First-principles data

Formula; Functional; Remark; Thermochemical threshold energy at 0 K [eV]
gas-phase dissociative electron attachment e⁻ + Ti(MeCp)I3 → TiI3⁻ + MeCp; r2SCAN-D4//ωB97X-D3(BJ); not checked against measurements; 0.95